Computed values

Calculations on a neutral vacant Ge site (next to 2 Ge, 3 Sc and 4 Y) in YScGe₂ (space group Pmc2₁) (32 atoms/cell) with DFT-r2SCAN yield an average displacement of first-nearest-neighbor atoms away from the defect site of -0.032 Å and a largest atomic shift in the host crystal of 0.142 Å. With DFT-HSE06, we obtain for the (11-20) facet of MgTiN₂ (space group R-3m) (film 7.5 angstroms in thickness) a mean nearest-neighbor separation of 2.010 Å, a film thickness t from the outermost nuclear positions of 5.983 Å and a shortest interatomic distance of 1.918 Å. With DFT-r2SCAN, we obtain for a neutral vacant N site (site 2 of 2) in Zr₈In₂C₃N₃ (space group P-3m1) (48-atom supercell, elemental reference states) an E_form of 4.30 eV. With DFT-r2SCAN, we obtain for Ba2Cu4Zn5 (space group C2/m) a shortest interatomic distance of 2.328 Å.